Simulation summary

InAl2N3 (Imm2)
functional: PET-OMat-S (machine-learned potential)
average volume per atom: 12.2 Å³/atom

Sc2CuAgSe4 (Cm), under 3 GPa
functional: DFT-PBEsol
remark: doubtful
low-frequency dielectric constant: 20.6